Compound & Case & Method & Remark & Molecular adsorption energy (negative if bound) [eV] \\
\hline
bare W(110) slab & MoOCl4 adsorbed on a full inhibitor layer of acetic acid (bound by AcOH → C2H3O2* + ½ H2; 7.4 per nm²), cell footprint 1.48 nm² & rev-vdW-DF2//r²SCAN+rVV10 & not checked against measurements; the adsorbed precursor is ionized, so this holds only at about one per cell & -1.86 \\
OH-terminated amorphous SiO₂ (4.1 OH nm⁻²) & HfI4 adsorbed on a full inhibitor layer of trimethoxy(propyl)silane (bound by Si(nPr)(OMe)3 + H* → SiC5H13O2* + CH4O; 2.8 per nm²), less one molecule per cell,, cell footprint 1.45 nm² & HSE06-D3(BJ)//r²SCAN+rVV10 & not checked against measurements; one patch of a glass that a learned potential made; the slab has a lower form & -1.55 \\
bare Ru(0001) & H2 adsorbed on a full inhibitor layer of aniline (bound by aniline → C6H6N* + ½ H2; 1.9 per nm²), 1.57 nm² cell & r²SCAN+rVV10 & this method missed its lab check on layers' densities and losses & -0.56 \\